Within PBEsol, chalcopyrite ZnSnAs2 is found to have a lowest zone-center optical phonon frequency (negative if imaginary) of 59.14 cm-1. Within r2SCAN, monoclinic Rb2NaInBr4 [P2/m, No. 10] is found to have a lowest zone-center optical phonon frequency (negative if imaginary) of 26.03 cm-1, a ⟨ε∞⟩ of 3.046 and a static refractive index n(0) averaged over directions of 1.745.